Simulation summary

baddeleyite-type hafnium oxide, Hg_Hf, total magnetic moment 0 μB for q = 0 and 1 μB for q = -1; r2SCAN meta-GGA (remark: this method missed its lab check); acceptor ionization energy (-1/0): 0.20 eV; (-1/0) acceptor level below the conduction band: 4.39 eV